First-principles data

- oxygen vacancy near the Si₄O₅N₂/Si(001) interface, 0.8 Å into the amorphous Si4O5N2 from interface 1, total charge 0, reaction: among the atoms of Si-Si + HF, a step that breaks F-H and forms Si-F and Si-H: hybrid DFT (HSE06) (remark: one path at one site in one model; an end point may not be fully relaxed; may include a change elsewhere in the stack; the products have a lower arrangement; not checked against measurements) energy of the final state relative to the neutral site alone and HF in the gas -2.55 eV